Calculated properties

Crystal  Symmetry  System  Functional  Remark  Formation energy [eV]
MoZr2Si2  P4/mbm  neutral vacancy on the zirconium sublattice, 30-atom cell, μ_i = μ_i(pure element)  DFT-PBEsol  -  4.6
Ga7P3As2Sb2  Cm  neutral vacancy on the gallium sublattice (next to 4 Sb), 42-atom cell, μ_i = μ_i(pure element)  DFT-PBEsol  -  0.7
SrAlSi2  P-3m1  neutral Al vacancy, 32-atom cell, from the pure elements  DFT-HSE06  doubtful: it includes the strain energy of another functional's geometry  2.8
Al2CuRh  Fm-3m  neutral copper antisite on the aluminum site, 32-atom cell, μ_i = μ_i(pure element)  DFT-r2SCAN  doubtful  0.9
NbTi3Ge8  C222  neutral vacancy on the germanium sublattice (next to 5 Ge, 1 Nb and 4 Ti), 24-atom cell, μ_i = μ_i(pure element)  vdW-DF3-opt1  doubtful: it includes the strain energy of another functional's geometry  1.7
Cd2HgZnS4  I-4  neutral S interstitial, 32-atom cell, from the pure elements  DFT-PBEsol  -  1.5
Nb3W4Mo  P4/mmm  neutral Nb vacancy (site 2 of 2), 32-atom cell, from the pure elements  DFT-r2SCAN  -  5.2
KIrS2  R-3m  neutral K vacancy, 28-atom cell, from the pure elements  DFT-r2SCAN  -  2.0
Zn2CdRb2S4  C2/m  neutral vacancy on the cadmium sublattice, 36-atom cell, μ_i = μ_i(pure element)  MACE-MPA-0 (machine-learned potential)  -  2.1
IrGe2  Fm-3m  neutral vacancy on the germanium sublattice, 24-atom cell, Ge-rich growth conditions  rev-vdW-DF2  -  1.6
Rh4ZrLa2Sb3  P-4m2  neutral vacancy on the rhodium sublattice (site 1 of 3), 30-atom cell, μ_i = μ_i(pure element)  DFT-HSE06  doubtful: it includes the strain energy of another functional's geometry  1.4
La2MgGe2  P4/mbm  neutral vacancy on the magnesium sublattice, 30-atom cell, μ_i = μ_i(pure element)  DFT-PBEsol  -  1.7